DFT results

Q: What does r2SCAN + harmonic transition-state theory give for chlorine hopping between interstitial positions in TaSi2 (tantalum disilicide) (#180) (in the fastest direction, within the (001) plane, under 1 bar of Cl2, as if the solution stayed dilute and no compound formed) (remark: not checked against measurements; one saddle of the network is mostly a move of host atoms, with an assumed prefactor)?
A: The base-10 logarithm of the permeability in atoms per meter per second at 100 °C is -83.8, the base-10 logarithm of the permeability in atoms per meter per second at 400 °C is -38.7 and the base-10 logarithm of the permeability in atoms per meter per second at 800 °C is -17.7.